compound, case, functional, remark, maximum harmonic vibrational wavenumber of H [cm^-1], Q_B(H) [e]
interstitial H in amorphous Ga2O3, "charge -1, with H bonded to Ga at 1.57 Å, Ga at 1.85 Å, and 2.31 Å from the nearest O", DFT (r2SCAN), a learned potential made the glass; this method's wavenumbers just missed their lab check, 1952, -0.45
an O vacancy holding one H in amorphous In-Ga-Zn oxide (In:Ga:Zn = 4:1:1), "charge -1, with H bonded to In at 1.82 Å, In at 1.82 Å, and 2.45 Å from the nearest O", DFT (r2SCAN), a learned potential made the glass; this method's wavenumbers just missed their lab check, 1799, -0.42
interstitial H in amorphous In-Ga-Zn oxide (In:Ga:Zn = 3:1:2), "charge -1, with H bonded to Zn at 1.65 Å, Zn at 1.72 Å, and 2.67 Å from the nearest O", DFT (r2SCAN), a learned potential made the glass; this method's wavenumbers just missed their lab check, 1585, -0.43
an O vacancy holding one H in amorphous In-Ga-Zn oxide (In:Ga:Zn = 1:3:2), "charge -1, with H bonded to Ga at 1.72 Å, In at 1.83 Å, and 2.65 Å from the nearest O", DFT (r2SCAN), a learned potential made the glass; this method's wavenumbers just missed their lab check, 1592, -0.45
an O vacancy holding one H in amorphous InGaZnO4, "charge -1, with H bonded to Zn at 1.69 Å, In at 1.83 Å, and 2.58 Å from the nearest O", DFT (r2SCAN), a learned potential made the glass; this method's wavenumbers just missed their lab check, 1494, -0.46
H_O (one H on an O site) in amorphous In-Ga-Zn oxide with In:Ga:Zn = 2:3:1, "Ga-bound H in charge state -1, bond length 1.53 Å, min. H···O separation 2.26 Å", DFT (r2SCAN), a learned potential made the glass; this method's wavenumbers just missed their lab check, 2076, -0.41
an O vacancy holding one H in amorphous In-Ga-Zn oxide (In:Ga:Zn = 1:4:1), "charge +1, with H bonded to Ga at 1.56 Å, and 2.83 Å from the nearest O", DFT (r2SCAN), a learned potential made the glass; this method's wavenumbers just missed their lab check, 1881, -0.40
H_O in a-GaZnO (Ga:Zn = 1:2), "Ga-bound H in charge state -1, bond length 1.54 Å, min. H···O separation 2.68 Å", DFT (r2SCAN), a learned potential made the glass; this method's wavenumbers just missed their lab check, 2015, -0.42
H_O in a-InGaO (In:Ga = 1:2), "charge state +1, H bonded to In (1.85 Å) and Ga (1.87 Å), closest O 2.51 Å away from H", DFT (r2SCAN), a learned potential made the glass; this method's wavenumbers just missed their lab check, 1512, -0.48
H_O in a-InGaO (In:Ga = 1:5), "q = +1, d(H–Ga) = 1.58 Å, 2.15 Å, d_min(H···O) = 2.55 Å", DFT (r2SCAN), a learned potential made the glass; this method's wavenumbers just missed their lab check, 1783, -0.44
one H substituting for O in amorphous In2O3, "q = +1, d(H–In) = 1.94 Å, 2.03 Å, d_min(H···O) = 2.48 Å", DFT (r2SCAN), a learned potential made the glass; this method's wavenumbers just missed their lab check, 1323, -0.49
an O vacancy holding one H in amorphous Ga-Zn oxide (Ga:Zn = 2:1), "charge +1, with H bonded to Ga at 1.56 Å, Zn at 2.24 Å, and 2.64 Å from the nearest O", DFT (r2SCAN), a learned potential made the glass; this method's wavenumbers just missed their lab check, 1892, -0.41
hydrogen interstitial (H_i) in a-In-Ga-Zn-O with In:Ga:Zn = 2:1:1, "q = -1, d(H–In) = 1.78 Å, 2.28 Å, d_min(H···O) = 2.47 Å", DFT (r2SCAN), a learned potential made the glass; this method's wavenumbers just missed their lab check, 1556, -0.42
H_O (one H on an O site) in amorphous In-Ga-Zn oxide with In:Ga:Zn = 2:1:3, "q = +1, d(H–In) = 1.97 Å, 2.03 Å, d_min(H···O) = 2.64 Å", DFT (r2SCAN), a learned potential made the glass; this method's wavenumbers just missed their lab check, 1079, -0.46
H_O in a-GaZnO (Ga:Zn = 1:1), "Ga-bound H in charge state +1, bond length 1.54 Å, min. H···O separation 2.76 Å", DFT (r2SCAN), a learned potential made the glass; this method's wavenumbers just missed their lab check, 1981, -0.36
H_O in a-InZnO (In:Zn = 1:1), "charge state +1, H–Zn bond 1.71 Å, H–In bonds 1.99 and 2.13 Å, shortest H–O distance 2.74 Å", DFT (r2SCAN), a learned potential made the glass; this method's wavenumbers just missed their lab check, 1348, -0.48